The (110) surface plane of K2ZrF6 (potassium hexafluorozirconate) (space group C2/c) (11.3 Å slab) was studied in PET-MAD-S 1.6 (machine-learned potential), where its surface energy equals 0.39 J/m2.
a Ga4AlN3P2(100) slab (space group C2) (11.5 Å slab) was studied in DFT (r2SCAN) (remark: doubtful: it includes the strain energy of another functional's geometry), where its surface energy equals 2.12 J/m2.
Within rev-vdW-DF2, the (100) surface of IrRh3 (space group I4/mmm) (7.6 Å film) is found to have an electronic density of states near the Fermi level (within about 0.2 eV) of 1.822 states/eV per atom.
Within HSEsol, a Zn3S2Te(010) slab (space group Imm2) (11.9 Å slab) (remark: doubtful: it includes the strain energy of another functional's geometry) is found to have a surface energy of 0.53 J/m2.
B4P2AsSb (space group P-4m2) was studied in hybrid DFT (HSE06), where its calculated largest eigenvalue gap in the neighborhood of the Fermi level equals 1.338 eV and its calculated energy separation between the highest filled and lowest empty states equals 1.338 eV.
A neutral Ga-on-P antisite (next to 3 B) in GaB3N2P2 (space group Cm) (32-atom cell) was studied in r2SCAN+SOC, where its electronic density of states near the Fermi level (within about 0.4 eV) equals 0.054 states/eV per atom.
Within hybrid DFT (HSE06), an AgAuPdSn(11-20) slab (space group P3m1) (7.7 Å slab) (remark: doubtful: it includes the strain energy of another functional's geometry) is found to have a surface energy of 0.67 J/m2.
Within PBEsol+DMFT, the (100) surface of MnCu4S5 (space group I-4) (4.0 Å film) is found to have a calculated band gap of 0.00 eV.
Within hybrid DFT (HSE06), a neutral Sn-on-Cd antisite in CdSn3O4 (space group P21/m) (32-atom cell, from the pure elements) (remark: doubtful: it includes the strain energy of another functional's geometry) is found to have a defect formation enthalpy ΔHf of -1.37 eV.
Zr3N2 (space group Immm) was studied in hybrid DFT (HSE06), where its electronic density of states near the Fermi level (within about 0.2 eV) equals 0.332 states/eV per atom.
Within hybrid DFT (HSE06), Nb2CN (space group Cmc2_1) is found to have an electronic density of states near the Fermi level (within about 0.4 eV) of 0.412 states/eV per atom.
In substituting for Mg in Mg4YPt2 (space group P4_2/mnm) (1 of 32 replaced) was studied in DFT (r2SCAN), where its length of lattice vector a equals 7.947 Å, its cell length c equals 4.452 Å, its average nearest-neighbor distance at the 9-coordinate dopant site equals 2.923 Å and its relative change in mean atomic volume equals 0.160 %.